Calculated properties

Task: estimate the rVV10 result for ordered Sn0.25Ge0.75Te0.25Se0.75 (Pm, No. 6).
Answer: formation enthalpy -0.26 eV/atom

Q: What does PBE give for Ru3AgPt (R3m, No. 160)?
A: The formation enthalpy is 0.23 eV/atom.

Q: What does PBEsol give for ScTaSbP (P-6m2)?
A: The formation enthalpy is -0.84 eV/atom.

Task: estimate the PBEsol result for bismuth antimonide (BiSb) (R3m, No. 160).
Answer: formation enthalpy -0.01 eV/atom